Simulation summary

Formula	Symmetry	System	Theory	Theoretical largest gap near EF [eV]	Theoretical gap between the highest occupied and lowest unoccupied levels [eV]
RbZn₄P₃	R3̄m	neutral vacancy on the Zn sublattice (V(Zn)) (4-fold site), 32-atom host supercell	HSE06	1.069	0.000